When Co1 Ge1 Mn1 Ti1 [F-43m, cubic] is calculated with r2SCAN meta-GGA, the largest squared electromechanical coupling factor for thickness-shear vibration is 0.7 %, the maximum clamped-film piezoelectric constant e<sub>31</sub>,f is 0.74 C/m² and the energy harvesting figure of merit in the optimum orientation is 1.1 GPa.

When As2SeS2 (amorphous) is measured, the refractive index is 2.55 (at 1550 nm). We ran HSE06 hybrid DFT on As2SeS2 [P21/c] and found that its electronic contribution to the dielectric constant is 7.75, its refractive index (RI) is 2.78, its Δn is 0.561, its sub-bandgap reflectance is 0.222 and its α<sub>e</sub> is 19.9 Å³ per formula unit.

We ran r²SCAN+rVV10 on Hf2 S1 Se3 [P-3m1, trigonal] and found that its rms atomic displacement of hafnium per Cartesian direction at 0 K is 0.035 Å, its rms atomic displacement of selenium per Cartesian direction at 0 K is 0.040 Å and its rms atomic displacement of sulfur per Cartesian direction at 0 K is 0.049 Å.

When Sr3AlHO4 [I4/mcm] is calculated with r2SCAN meta-GGA, the ν of the strongest IR band is 623 cm^-1, the IR intensity of the most intense mode is 1296 km/mol, the sum of IR intensities is 7273 km/mol and the ω<sub>LO</sub>,max is 1062 cm^-1.